Calculations on La3Al (space group Pm-3m) with r2SCAN meta-GGA yield an ε″ (interband, 0.5 eV) of 50, an ε″ (interband, 0.75 eV) of 39, an ε″ (interband, 1 eV) of 46, an ε″ (interband, 1.25 eV) of 43, an ε″ (interband, 1.5 eV) of 33 and an ε″ (interband, 2 eV) of 29. With r2SCAN meta-GGA, we obtain for Y2Mn2C3 (space group C2/m, No. 12) an ε″ (interband, 0.5 eV) of 28, an ε″ (interband, 0.75 eV) of 38, an ε″ (interband, 1 eV) of 21, an ε″ (interband, 1.25 eV) of 17, an ε″ (interband, 1.5 eV) of 18 and an ε″ (interband, 2 eV) of 17.